PBE run on Ag-Au-Sn-Bi compound Ag2Au7Sn2Bi (P3m1) finished: DOS near EF (about ±0.4 eV) = 0.274 states/eV per atom